Simulation summary

| Crystal | Space group | Case | Method | Work function [eV] |
|---|---|---|---|---|
| barium silver oxide Ba6AgO2 | C2/c | (22-1)-oriented surface | r2SCAN | 2.32 |
| Hf-Sn compound Hf2Sn | Pnma | (103)-oriented surface | r²SCAN+rVV10 | 3.97 |
| Mg-Cu-In compound MgCu4In | F-43m | (100)-oriented surface | r2SCAN | 3.95 |
| palladium boride Pd3B | Pnma | (010)-oriented surface | r2SCAN | 4.30 |
| nickel telluride Ni3Te2 | P21/m | (100)-oriented surface | r²SCAN+rVV10 | 4.53 |
| V5C2 | C2/c | (310) surface | r2SCAN | 4.02 |
| L12 CoPt3(111) | - | - | r2SCAN | 5.30 |
| nickel hafnium antimonide Ni2HfSb | P63/mmc | (10-12)-oriented surface, NSP calculation | r2SCAN | 4.01 |
| zincblende PTl(100) | - | - | r2SCAN | 4.19 |
| CN2Y6(10-1) | C2/m | - | r²SCAN+rVV10 | 3.05 |
| calcium palladium oxide CaPd2O4 | I41/a | (211)-oriented surface | r2SCAN | 4.94 |
| Nb8Re | I4/mmm | (110) surface | r2SCAN | 4.58 |
| platinum germanide Pt5Ge | C2/m | (13-1)-oriented surface | r2SCAN | 5.50 |
| bismuth scandium telluride BiSc3Te2 | Immm | (010)-oriented surface | r²SCAN+rVV10 | 3.48 |
| zirconium iron nitride Zr3FeN | Cmcm | (023)-oriented surface | r2SCAN | 3.84 |
| Ni-Nb-Ga compound Ni2NbGa | P63/mmc | (11-20)-oriented surface | r2SCAN | 4.75 |